First-principles data

We ran SevenNet-l3i5 (machine-learned potential) on Nd2Ti2O5Se (space group No. 123) and found that its bulk elastic modulus is 131 GPa.